DFT results

Ir(111) + 3.9 O nm⁻² (terrace), etch step *IrO2 + *O → IrO3(g) (the Ir is an adatom, and takes O from the terrace), 1.02 nm² cell by RPBE//r²SCAN+rVV10 (remark: not checked against measurements; the open-shell product is less sure) → ΔE_rxn (to separated products) 1.92 eV, desorption energy (E_des) of the gas-phase product 1.12 eV
reaction CpH* → (Cp)* + H* on Si-terminated IrSi(011) (axes b < a < c) by r²SCAN+rVV10//rev-vdW-DF2 (remark: not checked against measurements) → reaction energy with each species adsorbed separately 0.36 eV